Compound & Symmetry & Case & Theory & Remark & Result \\
\hline
TiP2O6F2 & #164 & biaxially strained by +1.5% in the (0001) plane, cell otherwise fixed & HSE06+BSE & - & binding energy of the lowest direct exciton 1.409 eV; energy of the lowest bright exciton 3.109 eV \\
Ga2InGe & #47 & - & SevenNet-l3i5 (machine-learned potential) & without LO-TO splitting & highest zone-center phonon frequency 120 cm-1 \\
HgInAsSe & R3m & - & PET-OMAD-S (machine-learned potential) & - & shear modulus (Hill average) 19.87 GPa; Young's modulus (Hill average) 52.80 GPa; elastic constant C11 81.06 GPa; elastic constant C12 35.50 GPa; elastic constant C13 34.28 GPa; elastic constant C33 93.57 GPa \\
PdLa2Mg2 & #139 & - & DFT (r2SCAN) & doubtful & density of states within about 0.2 eV of the Fermi level 0.744 states/eV per atom \\
Al2Ga3InP6 & #8 & - & hybrid DFT (HSE06) & - & mean distance from the P site to its 4 nearest neighbours 2.401 Å \\
Sc3LaS4 & #221 & - & DFT (PBEsol) & - & density of states within about 0.2 eV of the Fermi level 0.555 states/eV per atom \\
Al2Zn2Gd & #139 & - & PET-OMat-S (machine-learned potential) & - & volume 19 Å³/atom \\
rock-salt ScSe & Fm-3m & - & DFT (PBEsol) & - & density of states within about 0.2 eV of the Fermi level 0.591 states/eV per atom; mean Fermi velocity 6.700 10⁵ m/s \\
RhMn3 & #221 & - & DFT (LDA) & - & density of states within about 0.2 eV of the Fermi level 1.448 states/eV per atom; mean Fermi velocity 3.219 10⁵ m/s \\
Pt2SrBaO6 & #38 & keeping the BaCaPt2O6 lattice & DD-r2SCANH & - & computed smallest direct gap 2.611 eV \\
Au3Ag3O4 & #166 & - & DFT (PBEsol) & without LO-TO splitting & highest zone-center phonon frequency 599 cm-1 \\
Ir2Mo5Ta & #115 & - & MACE-MPA-0 (machine-learned potential) & - & shear modulus (Hill average) 80.46 GPa; Young's modulus (Hill average) 218.5 GPa; elastic constant C11 437.7 GPa; elastic constant C12 193.2 GPa; elastic constant C13 172.3 GPa; elastic constant C33 369.0 GPa \\
Sc2HfP2 & Immm & - & hybrid DFT (HSE06) & - & bulk modulus 90 GPa \\
SnCs2Sb2 & #72 & - & DFT (PBEsol) & - & computed band gap 0.6 eV \\
CuNaSe & #63 & pressure: 8 GPa & DFT (r2SCAN) & without LO-TO splitting & highest zone-center phonon frequency 331 cm-1 \\
AuPdNb6 & #200 & - & DFT (r2SCAN) & - & density of states within about 0.4 eV of the Fermi level 1.092 states/eV per atom; shear modulus (Hill average) 73.89 GPa; Young's modulus (Hill average) 196.9 GPa; highest zone-centre vibration of the computed cell 235.5 cm⁻¹; energy of mixing from Nb3Au and Nb3Pd in the Pm-3n structure 1.068 meV/atom; Poisson's ratio (Hill average) 0.332 \\
AlGaAsN & #156 & - & PET-OMAD-S (machine-learned potential) & - & shear modulus (Hill average) 24.59 GPa; Young's modulus (Hill average) 67.81 GPa; elastic constant C11 112.6 GPa; elastic constant C12 86.70 GPa; elastic constant C13 60.11 GPa; elastic constant C33 212.5 GPa \\
BAl2P2As & I-4m2 & - & hybrid DFT (HSE06) & - & computed band gap 1.5 eV \\
CuIrMg4Ge2 & #187 & - & DFT (r2SCAN) & - & density of states within about 0.2 eV of the Fermi level 0.220 states/eV per atom \\
WZrN & #74 & - & DFT (PBEsol) & - & volume 13 Å³/atom \\
SrGaH5 & P21 & - & rVV10 & doubtful: it includes the strain energy of another functional's geometry & formation energy -0.3 eV/atom \\
ScSeO & #64 & - & DFT (PBEsol) & - & volume 15 Å³/atom \\
SnInAgTe3Se & #1 & - & PBEsol+D3(BJ) & doubtful: it includes the strain energy of another functional's geometry & energy of mixing from AgInSnTe4 and AgInSnSe4 in the I-4 structure 6.084 meV/atom \\
Ca2SiGeO6 & #26 & - & DFT (r2SCAN) & - & computed band gap 4.7 eV \\